Relaxed structures from a DFT study of Rh(EtCp)(chd) adsorbed on Rh(211) precovered with 7.9 NH per nm²

They can include metastable forms and reference structures, such as a clean host or a free molecule. Learned potentials proposed many of the starting structures, and made any amorphous part.

A slab (C13H31N14Rh121), relaxed in rev-vdW-DF2 with the first 60 atoms held:
179
Lattice="13.4753 0 0 -2.6951 13.2031 0 0 0 27.5" pbc="T T F"
Rh 6.738 0 6
Rh -0.27 1.32 6
Rh 6.199 2.641 6
Rh -0.808 3.961 6
Rh 5.66 5.281 6
Rh -1.347 6.601 6
Rh 5.121 7.922 6
Rh -1.887 9.242 6
Rh 4.582 10.562 6
Rh -2.426 11.883 6
Rh 2.156 0.44 6.778
Rh 8.624 1.76 6.778
Rh 1.617 3.081 6.778
Rh 8.085 4.401 6.778
Rh 1.078 5.721 6.778
Rh 7.546 7.042 6.778
Rh 0.539 8.362 6.778
Rh 7.007 9.682 6.778
Rh 0 11.002 6.778
Rh 6.468 12.323 6.778
Rh 11.05 0.88 7.556
Rh 4.043 2.2 7.556
Rh 10.511 3.521 7.556
Rh 3.504 4.841 7.556
Rh 9.972 6.161 7.556
Rh 2.965 7.482 7.556
Rh 9.433 8.802 7.556
Rh 2.426 10.122 7.556
Rh 8.894 11.443 7.556
Rh 1.887 12.763 7.556
Rh 0 0 8.334
Rh 6.468 1.32 8.334
Rh -0.539 2.641 8.334
Rh 5.929 3.961 8.334
Rh -1.078 5.281 8.334
Rh 5.39 6.601 8.334
Rh -1.617 7.922 8.334
Rh 4.851 9.242 8.334
Rh -2.156 10.562 8.334
Rh 4.312 11.883 8.334
Rh 8.894 0.44 9.112
Rh 1.887 1.76 9.112
Rh 8.355 3.081 9.112
Rh 1.347 4.401 9.112
Rh 7.816 5.721 9.112
Rh 0.808 7.042 9.112
Rh 7.277 8.362 9.112
Rh 0.27 9.682 9.112
Rh 6.738 11.002 9.112
Rh -0.269 12.323 9.112
Rh 4.312 0.88 9.89
Rh 10.78 2.2 9.89
Rh 3.773 3.521 9.89
Rh 10.241 4.841 9.89
Rh 3.234 6.161 9.89
Rh 9.702 7.482 9.89
Rh 2.695 8.802 9.89
Rh 9.163 10.122 9.89
Rh 2.156 11.443 9.89
Rh 8.624 12.763 9.89
Rh 6.737 0.003 10.629
Rh 12.653 3.958 10.642
Rh 5.644 5.277 10.638
Rh 11.587 9.237 10.626
Rh 13.19 1.322 10.676
Rh 6.186 2.646 10.672
Rh 12.11 6.597 10.673
Rh 5.1 7.915 10.677
Rh 4.572 10.566 10.669
Rh 11.043 11.884 10.663
Rh 2.157 0.446 11.389
Rh 8.605 1.765 11.424
Rh 8.066 4.403 11.434
Rh 1.051 5.719 11.433
Rh 7.515 7.037 11.415
Rh 0.521 8.357 11.431
Rh 7.003 9.682 11.387
Rh -0.022 11.003 11.406
Rh 1.593 3.058 11.457
Rh 6.452 12.304 11.453
Rh 11.059 0.875 12.178
Rh 4.045 2.207 12.172
Rh 10.48 3.521 12.162
Rh 3.482 4.832 12.151
Rh 9.983 6.157 12.15
Rh 2.959 7.485 12.19
Rh 9.402 8.796 12.178
Rh 2.439 10.121 12.16
Rh 8.898 11.445 12.176
Rh 1.859 12.767 12.176
Rh 6.495 1.332 13.032
Rh -1.606 7.92 13.037
Rh -2.139 10.519 13.001
Rh 4.3 11.92 13.021
Rh 12.887 2.668 13.066
Rh 5.912 3.956 13.092
Rh 12.378 5.294 13.091
Rh 5.365 6.559 13.062
Rh 4.777 9.224 13.064
Rh 10.719 13.187 13.06
Rh 8.924 0.456 13.723
Rh 1.351 4.393 13.746
Rh 7.865 5.761 13.718
Rh 7.263 8.355 13.748
Rh 0.293 9.74 13.728
Rh -0.285 12.322 13.749
Rh 8.287 3.083 13.792
Rh 0.772 7.04 13.765
Rh 1.844 1.746 13.887
Rh 6.685 10.979 13.906
Rh 4.391 0.887 14.536
Rh 9.237 10.106 14.531
Rh 2.19 11.499 14.544
N 12.163 3.883 14.576
N 5.171 5.191 14.585
Rh 9.739 7.519 14.558
Rh 2.646 8.84 14.606
N 11.014 9.109 14.602
Rh 8.624 12.751 14.593
N 3.468 13.083 14.603
N 1.011 0.125 14.684
Rh 10.79 2.243 14.695
Rh 3.814 3.553 14.707
Rh 10.247 4.854 14.724
Rh 3.243 6.16 14.693
N 5.852 9.36 14.679
H 6.771 0.002 15.423
N 9.938 0.65 15.432
H -0.709 3.986 15.401
H 5.739 5.35 15.431
N 8.831 6.041 15.428
N 1.814 7.276 15.43
H -1.85 9.247 15.416
N 1.28 10.035 15.438
N 3.059 1.917 15.48
N 9.285 3.282 15.471
N 2.299 4.593 15.483
N 7.921 11.145 15.498
H 0.657 0.027 15.646
H 5.51 9.279 15.647
H 8.364 5.956 16.344
H 9.536 0.571 16.375
H 2.675 1.789 16.423
H 8.907 3.162 16.42
H 6.834 3.72 16.43
H 1.906 4.523 16.432
H 1.413 7.18 16.372
H 6.979 7.739 16.373
H 0.882 9.989 16.383
H 7.552 11.02 16.449
H 4.361 7.451 17.02
C 6.57 7.628 17.38
H 4.513 3.663 17.485
C 6.707 3.805 17.514
C 5.194 7.498 17.723
H 9.286 7.609 17.682
H 8.744 4.352 18.044
C 5.407 3.751 18.11
C 7.762 4.083 18.455
Rh 6.284 5.646 18.472
C 7.353 7.615 18.588
C 8.832 7.866 18.655
H 8.981 8.958 18.762
C 5.116 7.377 19.147
C 5.397 3.997 19.523
H 8.17 2.316 19.624
H 9.453 6.056 19.687
H 4.203 7.262 19.727
C 6.444 7.482 19.689
C 7.807 3.349 19.783
C 9.56 7.145 19.788
H 10.632 7.39 19.777
H 4.419 4.19 19.977
C 6.414 3.344 20.438
H 8.543 3.833 20.444
H 6.092 2.313 20.677
H 6.706 7.478 20.744
H 9.163 7.431 20.773
H 6.435 3.889 21.394

A slab (C13H31N14Rh121), relaxed in rev-vdW-DF2 with the first 60 atoms held:
179
Lattice="13.4753 0 0 -2.6951 13.2031 0 0 0 27.5" pbc="T T F"
Rh 6.738 0 6
Rh -0.27 1.32 6
Rh 6.199 2.641 6
Rh -0.808 3.961 6
Rh 5.66 5.281 6
Rh -1.347 6.601 6
Rh 5.121 7.922 6
Rh -1.887 9.242 6
Rh 4.582 10.562 6
Rh -2.426 11.883 6
Rh 2.156 0.44 6.778
Rh 8.624 1.76 6.778
Rh 1.617 3.081 6.778
Rh 8.085 4.401 6.778
Rh 1.078 5.721 6.778
Rh 7.546 7.042 6.778
Rh 0.539 8.362 6.778
Rh 7.007 9.682 6.778
Rh 0 11.002 6.778
Rh 6.468 12.323 6.778
Rh 11.05 0.88 7.556
Rh 4.043 2.2 7.556
Rh 10.511 3.521 7.556
Rh 3.504 4.841 7.556
Rh 9.972 6.161 7.556
Rh 2.965 7.482 7.556
Rh 9.433 8.802 7.556
Rh 2.426 10.122 7.556
Rh 8.894 11.443 7.556
Rh 1.887 12.763 7.556
Rh 0 0 8.334
Rh 6.468 1.32 8.334
Rh -0.539 2.641 8.334
Rh 5.929 3.961 8.334
Rh -1.078 5.281 8.334
Rh 5.39 6.601 8.334
Rh -1.617 7.922 8.334
Rh 4.851 9.242 8.334
Rh -2.156 10.562 8.334
Rh 4.312 11.883 8.334
Rh 8.894 0.44 9.112
Rh 1.887 1.76 9.112
Rh 8.355 3.081 9.112
Rh 1.347 4.401 9.112
Rh 7.816 5.721 9.112
Rh 0.808 7.042 9.112
Rh 7.277 8.362 9.112
Rh 0.27 9.682 9.112
Rh 6.738 11.002 9.112
Rh -0.269 12.323 9.112
Rh 4.312 0.88 9.89
Rh 10.78 2.2 9.89
Rh 3.773 3.521 9.89
Rh 10.241 4.841 9.89
Rh 3.234 6.161 9.89
Rh 9.702 7.482 9.89
Rh 2.695 8.802 9.89
Rh 9.163 10.122 9.89
Rh 2.156 11.443 9.89
Rh 8.624 12.763 9.89
Rh 6.209 2.644 10.641
Rh 5.647 5.283 10.634
Rh 5.129 7.922 10.645
Rh 4.033 13.19 10.649
Rh 13.191 1.316 10.682
Rh 12.645 3.956 10.667
Rh 12.111 6.6 10.684
Rh 11.565 9.243 10.685
Rh 4.564 10.57 10.652
Rh 11.033 11.872 10.682
Rh 2.136 0.437 11.441
Rh 8.601 1.747 11.41
Rh 1.595 3.07 11.424
Rh 8.059 4.396 11.409
Rh 1.047 5.723 11.424
Rh 7.513 7.048 11.425
Rh 0.517 8.357 11.445
Rh 6.985 9.677 11.395
Rh -0.024 10.997 11.403
Rh 6.447 12.311 11.428
Rh 4.059 2.205 12.15
Rh 11.03 0.877 12.153
Rh 10.487 3.513 12.182
Rh 3.49 4.841 12.171
Rh 9.945 6.155 12.15
Rh 2.98 7.48 12.154
Rh 9.401 8.776 12.17
Rh 2.41 10.101 12.159
Rh 8.864 11.456 12.161
Rh 1.869 12.78 12.162
Rh 6.487 1.315 13.02
Rh 5.934 3.968 13.022
Rh 5.397 6.599 13.031
Rh 4.836 9.261 13.008
Rh 12.907 2.67 13.149
Rh 12.38 5.245 13.146
Rh 11.831 7.96 13.146
Rh 11.281 10.559 13.101
Rh 4.304 11.884 13.075
Rh 10.773 13.163 13.141
Rh 8.921 0.442 13.733
Rh 8.305 3.068 13.679
Rh 1.425 4.413 13.698
Rh 7.819 5.731 13.712
Rh 6.767 10.991 13.748
Rh 7.223 8.36 13.769
Rh 0.338 9.732 13.769
Rh -0.184 12.299 13.767
Rh 2.033 1.78 13.855
Rh 0.954 7.071 13.861
N 0.229 1.421 14.451
N -0.851 6.704 14.451
Rh 4.391 0.926 14.576
Rh 10.674 2.217 14.596
Rh 3.823 3.566 14.563
Rh 10.145 4.778 14.586
N 5.112 5.159 14.621
Rh 3.299 6.123 14.571
Rh 9.621 7.447 14.624
Rh 2.787 8.778 14.583
Rh 9.147 10.107 14.642
N 4.019 10.366 14.625
Rh 8.553 12.766 14.644
N 3.458 13.159 14.625
N 11.949 3.816 14.699
N 10.896 9.022 14.695
Rh 2.237 11.454 14.658
N 10.336 11.803 14.678
N 7.287 9.729 15.196
N 0.381 11.08 15.227
H 6.792 0.081 15.422
H -0.134 1.34 15.413
N 8.767 5.875 15.437
H -1.221 6.634 15.412
H 4.665 10.511 15.414
N 9.84 0.668 15.474
N 3.073 2.032 15.537
H 12.554 3.944 15.521
H 5.709 5.263 15.458
N 2.01 7.247 15.542
H 11.518 9.163 15.502
H 10.964 11.908 15.486
H 7.38 3.345 15.947
H 6.974 9.657 16.173
H 0.069 11.018 16.204
H 8.276 5.745 16.34
H 9.419 0.611 16.409
H 6.414 7.357 16.363
H 2.707 1.958 16.494
H 1.651 7.182 16.503
C 7.298 3.276 17.043
H 5.16 2.752 17.095
H 8.884 7.78 17.283
H 4.116 6.366 17.363
C 6.25 7.038 17.395
H 9.246 4.071 17.474
C 6.065 2.934 17.68
C 8.352 3.641 17.942
C 5.034 6.531 17.927
Rh 6.611 4.906 18.228
C 8.598 7.696 18.347
C 7.235 7.073 18.448
H 9.838 5.953 18.738
H 8.517 8.737 18.715
H 9.187 1.918 18.929
H 10.655 7.512 19.026
C 6.112 3.019 19.111
C 9.7 6.974 19.121
C 8.613 2.828 19.194
C 5.252 6.24 19.312
H 5.149 2.985 19.633
C 6.601 6.602 19.647
C 7.288 2.462 19.887
H 9.259 3.405 19.873
H 7.18 1.364 19.982
H 4.512 5.843 20.004
H 9.465 6.9 20.194
H 7.05 6.557 20.635
H 7.264 2.861 20.913

A slab (C13H31N14Rh121), relaxed in rev-vdW-DF2 with the first 60 atoms held:
179
Lattice="13.4753 0 0 -2.6951 13.2031 0 0 0 27.5" pbc="T T F"
Rh 6.738 0 6
Rh -0.27 1.32 6
Rh 6.199 2.641 6
Rh -0.808 3.961 6
Rh 5.66 5.281 6
Rh -1.347 6.601 6
Rh 5.121 7.922 6
Rh -1.887 9.242 6
Rh 4.582 10.562 6
Rh -2.426 11.883 6
Rh 2.156 0.44 6.778
Rh 8.624 1.76 6.778
Rh 1.617 3.081 6.778
Rh 8.085 4.401 6.778
Rh 1.078 5.721 6.778
Rh 7.546 7.042 6.778
Rh 0.539 8.362 6.778
Rh 7.007 9.682 6.778
Rh 0 11.002 6.778
Rh 6.468 12.323 6.778
Rh 11.05 0.88 7.556
Rh 4.043 2.2 7.556
Rh 10.511 3.521 7.556
Rh 3.504 4.841 7.556
Rh 9.972 6.161 7.556
Rh 2.965 7.482 7.556
Rh 9.433 8.802 7.556
Rh 2.426 10.122 7.556
Rh 8.894 11.443 7.556
Rh 1.887 12.763 7.556
Rh 0 0 8.334
Rh 6.468 1.32 8.334
Rh -0.539 2.641 8.334
Rh 5.929 3.961 8.334
Rh -1.078 5.281 8.334
Rh 5.39 6.601 8.334
Rh -1.617 7.922 8.334
Rh 4.851 9.242 8.334
Rh -2.156 10.562 8.334
Rh 4.312 11.883 8.334
Rh 8.894 0.44 9.112
Rh 1.887 1.76 9.112
Rh 8.355 3.081 9.112
Rh 1.347 4.401 9.112
Rh 7.816 5.721 9.112
Rh 0.808 7.042 9.112
Rh 7.277 8.362 9.112
Rh 0.27 9.682 9.112
Rh 6.738 11.002 9.112
Rh -0.269 12.323 9.112
Rh 4.312 0.88 9.89
Rh 10.78 2.2 9.89
Rh 3.773 3.521 9.89
Rh 10.241 4.841 9.89
Rh 3.234 6.161 9.89
Rh 9.702 7.482 9.89
Rh 2.695 8.802 9.89
Rh 9.163 10.122 9.89
Rh 2.156 11.443 9.89
Rh 8.624 12.763 9.89
Rh -0.259 1.332 10.636
Rh -1.319 6.596 10.632
Rh 5.111 7.9 10.649
Rh 4.569 10.573 10.632
Rh 6.715 -0.001 10.701
Rh 6.177 2.646 10.678
Rh 12.652 3.947 10.658
Rh 5.641 5.28 10.713
Rh 11.577 9.234 10.651
Rh 11.032 11.882 10.657
Rh 2.137 0.437 11.423
Rh 8.604 1.75 11.429
Rh 1.595 3.075 11.424
Rh 8.071 4.394 11.433
Rh 1.063 5.715 11.442
Rh 7.523 7.02 11.427
Rh 0.529 8.351 11.444
Rh 6.998 9.678 11.373
Rh -0.026 11.002 11.42
Rh 6.447 12.325 11.415
Rh 11.043 0.85 12.137
Rh 10.479 3.523 12.148
Rh 4.032 2.204 12.175
Rh 3.476 4.863 12.188
Rh 9.986 6.182 12.159
Rh 2.947 7.479 12.198
Rh 9.438 8.8 12.2
Rh 2.425 10.132 12.167
Rh 8.917 11.416 12.197
Rh 1.85 12.759 12.175
Rh 4.91 9.247 12.884
Rh 13.458 0 12.996
Rh 12.366 5.262 13.021
Rh -1.597 7.915 12.996
Rh 11.308 10.56 13.009
Rh 6.401 1.378 13.137
Rh 12.83 2.623 13.103
Rh 5.903 3.967 13.152
Rh 4.285 11.801 13.186
Rh 5.236 6.686 13.359
Rh 1.386 4.439 13.712
Rh 7.311 8.43 13.695
Rh 6.826 10.947 13.684
Rh 9.03 0.407 13.811
Rh 1.838 1.767 13.789
Rh 8.442 3.071 13.75
Rh 7.915 5.774 13.838
Rh 0.713 7.053 13.815
Rh 0.244 9.624 13.756
Rh -0.352 12.293 13.849
N 7.227 0.129 14.394
N 6.139 5.381 14.514
Rh 9.791 7.529 14.476
Rh 2.887 8.866 14.479
N 12.737 1.095 14.578
Rh 3.71 3.522 14.618
N 12.156 3.954 14.589
Rh 9.165 10.073 14.555
Rh 8.701 12.686 14.557
Rh 4.253 0.896 14.734
N 5.515 2.542 14.702
Rh 10.285 4.815 14.715
Rh 2.081 11.463 14.716
N 3.852 10.607 14.825
Rh 10.857 2.172 14.907
Rh 2.914 6.22 14.928
N 4.361 7.557 14.985
N 2.384 0.498 15.196
N 1.867 3.199 15.173
N 0.235 10.981 15.184
H 6.912 0.07 15.373
H -0.127 1.196 15.398
H -0.695 4.044 15.398
Rh -1.814 9.124 15.376
N 9.978 0.493 15.538
H 6.141 2.692 15.508
N 9.318 3.257 15.52
H 5.826 5.253 15.49
N 8.995 6.085 15.499
H 4.499 10.697 15.624
H -0.953 6.157 15.667
C -0.048 6.756 15.82
H 4.98 7.774 15.777
H 2.137 0.417 16.192
H 1.593 3.076 16.159
C 1.112 5.951 16.221
H 7.136 7.957 16.216
H 1.416 9.181 16.187
H -0.054 11.009 16.168
N 2.145 12.841 16.183
H 0.933 4.878 16.267
H 9.562 0.345 16.47
H 8.895 3.217 16.457
H 8.614 6.027 16.453
C -0.343 8.003 16.569
C 9.451 11.469 16.642
H 3.083 13.012 16.6
C 9.026 10.064 16.689
H 6.919 10.407 16.771
H 8.75 12.287 16.833
C 2.206 6.472 16.965
C 10.811 11.549 17.013
C 0.925 8.7 17.055
C 10.239 9.303 17.075
H -2.09 12.472 17.093
C 7.194 8.321 17.259
C 7.662 9.771 17.289
C 11.3 10.251 17.31
H -1.02 7.763 17.413
H 2.806 5.745 17.527
H 10.173 8.331 17.567
C 1.992 7.784 17.688
H 6.203 8.221 17.732
H 7.886 7.664 17.81
H 2.93 8.357 17.796
H 0.707 9.518 17.763
H -1.278 10.061 17.898
H 7.685 10.115 18.344
H 1.685 7.511 18.718

A slab (C13H31N14Rh121), relaxed in rev-vdW-DF2 with the first 60 atoms held:
179
Lattice="13.4753 0 0 -2.6951 13.2031 0 0 0 27.5" pbc="T T F"
Rh 6.738 0 6
Rh -0.27 1.32 6
Rh 6.199 2.641 6
Rh -0.808 3.961 6
Rh 5.66 5.281 6
Rh -1.347 6.601 6
Rh 5.121 7.922 6
Rh -1.887 9.242 6
Rh 4.582 10.562 6
Rh -2.426 11.883 6
Rh 2.156 0.44 6.778
Rh 8.624 1.76 6.778
Rh 1.617 3.081 6.778
Rh 8.085 4.401 6.778
Rh 1.078 5.721 6.778
Rh 7.546 7.042 6.778
Rh 0.539 8.362 6.778
Rh 7.007 9.682 6.778
Rh 0 11.002 6.778
Rh 6.468 12.323 6.778
Rh 11.05 0.88 7.556
Rh 4.043 2.2 7.556
Rh 10.511 3.521 7.556
Rh 3.504 4.841 7.556
Rh 9.972 6.161 7.556
Rh 2.965 7.482 7.556
Rh 9.433 8.802 7.556
Rh 2.426 10.122 7.556
Rh 8.894 11.443 7.556
Rh 1.887 12.763 7.556
Rh 0 0 8.334
Rh 6.468 1.32 8.334
Rh -0.539 2.641 8.334
Rh 5.929 3.961 8.334
Rh -1.078 5.281 8.334
Rh 5.39 6.601 8.334
Rh -1.617 7.922 8.334
Rh 4.851 9.242 8.334
Rh -2.156 10.562 8.334
Rh 4.312 11.883 8.334
Rh 8.894 0.44 9.112
Rh 1.887 1.76 9.112
Rh 8.355 3.081 9.112
Rh 1.347 4.401 9.112
Rh 7.816 5.721 9.112
Rh 0.808 7.042 9.112
Rh 7.277 8.362 9.112
Rh 0.27 9.682 9.112
Rh 6.738 11.002 9.112
Rh -0.269 12.323 9.112
Rh 4.312 0.88 9.89
Rh 10.78 2.2 9.89
Rh 3.773 3.521 9.89
Rh 10.241 4.841 9.89
Rh 3.234 6.161 9.89
Rh 9.702 7.482 9.89
Rh 2.695 8.802 9.89
Rh 9.163 10.122 9.89
Rh 2.156 11.443 9.89
Rh 8.624 12.763 9.89
Rh 6.736 0 10.624
Rh 12.649 3.962 10.647
Rh 5.643 5.28 10.632
Rh 11.585 9.233 10.645
Rh 13.189 1.324 10.671
Rh 6.181 2.644 10.665
Rh 12.108 6.6 10.681
Rh 5.128 7.921 10.656
Rh 4.573 10.565 10.666
Rh 11.04 11.877 10.668
Rh 2.151 0.443 11.388
Rh 8.603 1.76 11.403
Rh 8.06 4.399 11.41
Rh 1.055 5.721 11.434
Rh 7.515 7.04 11.42
Rh 0.521 8.357 11.438
Rh 7.004 9.685 11.389
Rh -0.027 10.999 11.41
Rh 1.595 3.059 11.455
Rh 6.449 12.301 11.459
Rh 9.949 6.16 12.15
Rh 11.06 0.865 12.172
Rh 4.043 2.206 12.167
Rh 10.483 3.52 12.175
Rh 3.483 4.838 12.153
Rh 2.977 7.491 12.182
Rh 9.396 8.798 12.188
Rh 2.439 10.117 12.16
Rh 8.889 11.451 12.184
Rh 1.851 12.762 12.173
Rh 6.496 1.328 13.021
Rh 12.919 2.671 13.019
Rh 5.369 6.553 13.046
Rh 4.794 9.233 13.046
Rh -2.137 10.518 13.013
Rh 4.291 11.917 13.006
Rh 5.919 3.944 13.072
Rh 12.384 5.247 13.144
Rh 11.825 7.944 13.148
Rh 10.701 13.181 13.075
Rh 8.899 0.475 13.739
Rh 8.329 3.08 13.682
Rh 7.843 5.735 13.724
Rh 7.234 8.354 13.744
Rh 1.386 4.364 13.761
Rh 0.326 9.773 13.75
Rh -0.294 12.323 13.752
Rh 1.831 1.745 13.894
Rh 0.93 7.075 13.858
Rh 6.66 10.985 13.935
Rh 4.387 0.896 14.524
Rh 10.776 2.235 14.537
N -0.868 6.699 14.454
Rh 9.194 10.139 14.526
Rh 2.197 11.528 14.544
Rh 10.171 4.789 14.598
N 5.211 5.17 14.586
Rh 9.614 7.513 14.614
Rh 2.71 8.886 14.622
Rh 8.553 12.783 14.612
N 3.471 13.108 14.606
N 1.002 0.121 14.691
Rh 3.841 3.541 14.703
N 11.997 3.824 14.67
Rh 3.31 6.147 14.698
N 10.916 9.111 14.674
N 5.832 9.35 14.695
H 6.775 0.029 15.424
H 5.79 5.286 15.433
N 8.817 5.918 15.44
H -1.249 6.614 15.41
N 9.876 0.778 15.452
N 3.059 1.916 15.482
H 12.625 3.917 15.479
N 2.339 4.591 15.491
N 1.994 7.321 15.534
H 11.531 9.27 15.482
N 1.325 10.057 15.46
N 7.889 11.17 15.529
H 5.457 9.244 15.648
H 0.655 0.018 15.654
H 7.404 3.363 15.954
H 9.452 0.746 16.388
H 2.676 1.798 16.428
H 1.969 4.507 16.448
H 8.343 5.786 16.351
H 6.617 7.389 16.435
H 0.942 10.015 16.412
H 1.605 7.233 16.482
H 7.515 11.039 16.477
H 5.204 2.777 17.145
C 7.345 3.285 17.05
H 9.308 4.062 17.444
H 4.258 6.455 17.37
H 9.048 7.746 17.398
C 6.41 7.061 17.456
C 6.123 2.949 17.712
C 8.422 3.633 17.929
C 5.169 6.58 17.956
Rh 6.7 4.912 18.263
C 7.371 7.059 18.53
C 8.752 7.646 18.457
H 9.943 5.865 18.823
H 8.693 8.681 18.846
H 9.261 1.893 18.884
C 6.202 3.023 19.143
C 8.702 2.807 19.169
C 9.825 6.88 19.23
H 10.794 7.397 19.161
C 5.352 6.263 19.34
H 5.251 2.993 19.686
C 6.703 6.586 19.707
H 9.37 3.372 19.838
C 7.389 2.449 19.888
H 7.272 1.352 19.979
H 4.588 5.878 20.012
H 9.572 6.785 20.296
H 7.13 6.513 20.704
H 7.392 2.841 20.917

A slab (C13H31N14Rh121), relaxed in rev-vdW-DF2 with the first 60 atoms held:
179
Lattice="13.4753 0 0 -2.6951 13.2031 0 0 0 27.5" pbc="T T F"
Rh 6.738 0 6
Rh -0.27 1.32 6
Rh 6.199 2.641 6
Rh -0.808 3.961 6
Rh 5.66 5.281 6
Rh -1.347 6.601 6
Rh 5.121 7.922 6
Rh -1.887 9.242 6
Rh 4.582 10.562 6
Rh -2.426 11.883 6
Rh 2.156 0.44 6.778
Rh 8.624 1.76 6.778
Rh 1.617 3.081 6.778
Rh 8.085 4.401 6.778
Rh 1.078 5.721 6.778
Rh 7.546 7.042 6.778
Rh 0.539 8.362 6.778
Rh 7.007 9.682 6.778
Rh 0 11.002 6.778
Rh 6.468 12.323 6.778
Rh 11.05 0.88 7.556
Rh 4.043 2.2 7.556
Rh 10.511 3.521 7.556
Rh 3.504 4.841 7.556
Rh 9.972 6.161 7.556
Rh 2.965 7.482 7.556
Rh 9.433 8.802 7.556
Rh 2.426 10.122 7.556
Rh 8.894 11.443 7.556
Rh 1.887 12.763 7.556
Rh 0 0 8.334
Rh 6.468 1.32 8.334
Rh -0.539 2.641 8.334
Rh 5.929 3.961 8.334
Rh -1.078 5.281 8.334
Rh 5.39 6.601 8.334
Rh -1.617 7.922 8.334
Rh 4.851 9.242 8.334
Rh -2.156 10.562 8.334
Rh 4.312 11.883 8.334
Rh 8.894 0.44 9.112
Rh 1.887 1.76 9.112
Rh 8.355 3.081 9.112
Rh 1.347 4.401 9.112
Rh 7.816 5.721 9.112
Rh 0.808 7.042 9.112
Rh 7.277 8.362 9.112
Rh 0.27 9.682 9.112
Rh 6.738 11.002 9.112
Rh -0.269 12.323 9.112
Rh 4.312 0.88 9.89
Rh 10.78 2.2 9.89
Rh 3.773 3.521 9.89
Rh 10.241 4.841 9.89
Rh 3.234 6.161 9.89
Rh 9.702 7.482 9.89
Rh 2.695 8.802 9.89
Rh 9.163 10.122 9.89
Rh 2.156 11.443 9.89
Rh 8.624 12.763 9.89
Rh 6.738 0.002 10.629
Rh 12.652 3.959 10.644
Rh 5.644 5.277 10.637
Rh -1.887 9.238 10.625
Rh 13.19 1.323 10.678
Rh 6.188 2.645 10.667
Rh 12.111 6.598 10.672
Rh 5.101 7.916 10.677
Rh 4.573 10.565 10.67
Rh 11.042 11.884 10.664
Rh 2.157 0.446 11.387
Rh 8.604 1.767 11.424
Rh 8.065 4.405 11.434
Rh 1.051 5.72 11.433
Rh 7.516 7.037 11.415
Rh 0.523 8.357 11.431
Rh 7.003 9.682 11.391
Rh -0.021 11.003 11.406
Rh 1.59 3.06 11.457
Rh 6.453 12.303 11.453
Rh 9.985 6.16 12.15
Rh 11.059 0.877 12.18
Rh 4.045 2.207 12.169
Rh 10.478 3.523 12.162
Rh 3.481 4.831 12.153
Rh 2.96 7.483 12.191
Rh 9.405 8.8 12.177
Rh 2.441 10.118 12.159
Rh 8.898 11.448 12.177
Rh 1.859 12.765 12.176
Rh 6.496 1.332 13.025
Rh -1.601 7.921 13.036
Rh -2.136 10.522 13.004
Rh 4.303 11.917 13.019
Rh 12.881 2.67 13.078
Rh 5.909 3.954 13.079
Rh 12.379 5.296 13.094
Rh 5.365 6.557 13.058
Rh 4.782 9.221 13.07
Rh 10.717 13.193 13.068
Rh 8.919 0.455 13.717
Rh 7.869 5.768 13.718
Rh 0.296 9.74 13.73
Rh -0.288 12.329 13.747
Rh 8.277 3.091 13.794
Rh 1.355 4.395 13.75
Rh 0.776 7.039 13.766
Rh 7.268 8.351 13.752
Rh 1.855 1.756 13.871
Rh 6.679 10.972 13.925
Rh 4.396 0.881 14.531
Rh 9.236 10.115 14.527
Rh 2.194 11.491 14.539
N 12.149 3.892 14.578
N 5.178 5.178 14.575
Rh 9.747 7.534 14.553
Rh 2.651 8.834 14.608
N 11.021 9.122 14.602
Rh 8.618 12.762 14.591
N 3.47 13.075 14.601
N 1.016 0.154 14.683
Rh 10.76 2.257 14.696
Rh 3.823 3.547 14.727
Rh 10.24 4.863 14.729
Rh 3.254 6.157 14.708
N 5.858 9.337 14.692
N 9.921 0.653 15.427
H -0.729 3.999 15.407
H 5.782 5.315 15.394
N 8.831 6.068 15.431
N 1.818 7.271 15.431
H -1.846 9.252 15.42
N 1.287 10.027 15.436
H 4.083 13.199 15.416
N 3.062 1.903 15.473
N 9.252 3.308 15.486
N 2.306 4.591 15.486
N 7.928 11.156 15.504
H 0.699 0.108 15.665
H 5.503 9.218 15.651
H 9.522 0.574 16.372
H 2.663 1.734 16.405
H 8.854 3.216 16.43
H 1.905 4.519 16.431
H 8.428 6.014 16.373
H 1.416 7.185 16.373
H 0.867 9.991 16.374
H 11.146 11.347 16.449
H 7.569 11.044 16.46
H 0.489 2.548 16.658
H 0.196 12.351 16.676
H 11.943 1.552 17.057
C -1.717 11.38 17.352
C -0.392 11.901 17.478
C 0.235 2.627 17.731
C 12.358 1.947 18
H 0.184 3.711 17.963
H 2.354 2.293 18.325
H 11.615 2.678 18.377
C 1.329 1.978 18.558
C -2.101 10.885 18.647
C 0.05 11.679 18.828
Rh -1.741 13.059 18.806
H 10.42 10.42 18.887
C 12.515 0.818 18.995
H 11.653 0.147 19.083
H 1.026 11.953 19.226
C -0.999 11.038 19.552
C 1.096 1.633 19.932
C -0.164 0.996 20.176
H -1.074 8.42 20.464
H 0.59 9.02 20.618
H 1.85 1.734 20.715
C -0.423 9.096 21.038
C -0.937 10.541 20.965
H 13.058 0.583 21.155
H -1.94 10.599 21.418
H -0.283 11.199 21.559
H -0.391 8.739 22.078
